Calculated properties

| Compound | System | Theory | Remark | Result |
|---|---|---|---|---|
| bond scission of adsorbed CH3CH(CH3)CH3 that gives CH3C(CH3)CH3* and H* on ruthenium (10-15) | - | r2SCAN+rVV10//rev-vdW-DF2 | the same calculation in rev-vdW-DF2 missed its lab check | Ea from the adsorbed reactant 0.45 eV; ETS − E(gas-phase reactant) -0.55 eV |
| the reaction Mo(C6H6)2* → Mo(cyclo[CCHCHCHCHCH])(C6H6)* + H* on Mo(110) precovered with 1.7 C6H6 per nm² | 1.75 nm² cell | optB88-vdW//rev-vdW-DF2 | the same calculation in rev-vdW-DF2 missed its lab check on clean surfaces' barriers | Ea from the adsorbed reactant 0.74 eV; ΔEa,app (covered − clean), with gas-phase reference states 0.53 eV |